First-principles data

Compound; Space group; Method; Remark; Result
PdInSn; Cmmm; DFT-PBEsol; -; "density of states within about 0.2 eV of the Fermi level 0.369 states/eV per atom; shear modulus (Hill average) 29.39 GPa; Young's modulus (Hill average) 78.54 GPa; Drude plasma energy (mean over directions) 5.730 eV; resistivity times mean free path, ρλ (mean over directions) 12.94 10⁻¹⁶ Ω m²; Poisson's ratio (Hill average) 0.336"
FeBiTe; P2_1/c; DFT (r2SCAN); doubtful; mean electron mass 2.26 m_e